DFT results

crystal	case	theory	remark	result
electron-induced heterolysis AsH₂(SH) → AsH₂⁺ + SH⁻ in the gas phase	-	B2GP-PLYP-D3(BJ)//ωB97X-D3(BJ)	not checked against measurements	thermodynamic threshold energy at 0 K 9.67 eV
cubic aluminium phosphide	Ruᵢ	DFT-HSE06	a lower state may be missing; this method missed its lab check on levels	PL FWHM (300 K, hole capture, initial charge 0) 0.30 eV
reaction in water of the OH⁻ anion with the silicon nitride model compound Si(NH₂)₂F-NHSiH₃ to break the Si–N bond	2 additional explicit H₂O, etchant at 1 mol L⁻¹, associative reaction path	r2SCAN-D4/SMD//B3LYP-D4	this method missed its lab check; the change with temperature is unreliable; ωB97M-V's Si-N barriers are far below those from measured etch rates	log10(k_Eyring/s⁻¹) per bond at 80 °C with 1 mol/L etchant 4.5
Al_Ni at the 35.4° Σ27 (1 -4 1)/(-11 -4 5) asymmetric GB in NiAl (CsCl structure)	antisites at 1.92 at./nm² in the lowest-energy distribution found	r2SCAN + Landauer transport	this method missed its lab check on pure metals' clean boundaries	specific resistance 0.678 fΩ m²; 1 − T̄ for electrons incident from the (1 -4 1) grain (T̄ = mean transmission probability) 40.1 %; 1 − T̄ for electrons incident from the (-11 -4 5) grain (T̄ = mean transmission probability) 41.5 %; ballistic Landauer conductance per unit area 0.6016 ×10¹⁵ S/m²
amorphous indium gallium oxide with an atomic In:Ga ratio of 1:1	Ga atom (neighbours O at 1.81, 1.85 and 1.86 Å; H at 1.58 Å; nearest metal Ga at 2.98 Å; 1.58 Å from the defect) at an O vacancy holding one H (charge -1; as H on metal; the missing O was bonded to 2 In and 1 Ga; nearest metals Ga at 1.7 Å, In at 2.3 Å, In at 2.4 Å, Ga at 3.1 Å and In at 3.2 Å)	r2SCAN ΔSCF	not checked against measurements; a learned potential made the glass; metals trap two of the electrons, and in HSE06 such forms are almost never as stable as charge +1; without the cell's charged background, about 0.2 eV higher per unit of positive charge	Ga 2p core-level shift (CLS) from the mean Ga binding energy in the pristine film 0.04 eV
amorphous InGaZnO4 of low density (5.53 g/cm³)	Zn atom (bonded to 4 O at 1.91 to 2.12 Å), defect-free, quenched sample 3	LAK on r2SCAN geometries	such values missed their lab check; a learned potential made the glass	nuclear quadrupole coupling constant C_Q of ⁶⁷Zn 23.3 MHz
amorphous InGaZnO_x (In/Ga/Zn molar ratio 3/1/1)	O atom (bonded to 3 In and 1 Zn; 3.65 Å from the defect) at an O vacancy holding one H (charge +1; as H on metal; the missing O was bonded to 3 In and 1 Ga; nearest metals Ga at 2.0 Å, In at 2.3 Å, In at 2.4 Å, In at 2.5 Å and In at 2.9 Å)	DFT-r2SCAN	not checked against measurements; a learned potential made the glass; without the cell's charged background, about 0.2 eV higher per unit of positive charge; with the core hole its sign may differ	initial-state O 1s binding energy relative to the average for oxygen in the defect-free film 0.13 eV; initial-state ΔBE(O 1s) vs. the same atom without the defect 0.16 eV
monoclinic HfO₂(-111) hydroxylated to 2.3 bridged and 2.3 terminal OH groups/nm²	C atom (bonded to H and 3 F) of intact adsorbed CHF3, adsorption density 0.76 nm⁻²	r2SCAN ΔSCF on r2SCAN+rVV10 geometries	its lab check passed, but had no case like this; less sure, as electrons probably drifted into a level that the hole pulls down	E_B(C 1s) (adsorbate-free surface E_vac = 0, calibrated to one experimental line) 297.68 eV
the gas-phase reaction SiF3CH3 → CH3 + SiF3	-	CCSD(T)//PBE0-D3(BJ)	-	heat of reaction, ΔH, at 298 K 426.6 kJ/mol
dissociative ionization of gaseous AlF₃(C₂H₄) by electron impact to give AlF₃ + C₂H₄⁺ + 2 e⁻	-	r2SCAN-D4//ωB97X-D3(BJ)	not checked against measurements	thermodynamic threshold energy at 0 K 10.93 eV
bare anatase TiO2(101)	Hf atom (in C6H18HfN3; bonded to 3 N, and to 3 O of the surface) of the adsorbed product of the step Hf(NMe2)4 → Hf(NMe2)3* + NMe2*, coverage 0.86 per nm²	r2SCAN on r2SCAN+rVV10 geometries	the product may have lower forms	atoms-in-molecules (AIM) charge on Hf in the ground state 2.52 e; q_Bader(Hf) with the core hole (hole charge included) 2.56 e; gain in QTAIM electron population of the adsorbate due to the core hole (exaggerates the charge transfer) 0.44
a Ga dangling bond (backed by three N) near the interface of SiO2 on the polar faces of GaN	0.7 Å into the GaN from interface 1, the Ga face, (0001), of GaN against SiO2, total charge 0, reaction: among the atoms of Ga• + HF, a step that breaks Ga-O, Ga-F, Ga-O and O-H and forms Ga-F and H-H	r2SCAN + harmonic transition-state theory	one path at one site in one model; a more direct path may be much lower; may include a change elsewhere in the stack; more than one step, with one saddle converged; only H's modes are counted; no tunnelling; not checked against measurements	reverse-rate isotope ratio, H over D, at T = 125 °C 4.3; reverse-rate isotope ratio, H over D, at T = 400 °C 2.6